Compound, Theory, Remark, "Zero-charge defect formation energy, bcc sodium metal reservoir [eV]"
isolated sodium adatom on an unsupported 2H-WS2 monolayer, rev-vdW-DF2, depends on the cell's size; not checked against measurements, 0.06